Simulation summary

Q: What does r2SCAN meta-GGA give for Ta located at the Σ7 (321)[-111] symmetrical tilt grain boundary in body-centred cubic Mo (most stable site, one solute atom per 0.93 nm²)?
A: The solute-to-nearest-Mo distance for the Ta solute is 2.76 Å, the Ta solute charge from Bader analysis is 0.66 e and the V_Voronoi of the Ta solute is 18.7 Å^3.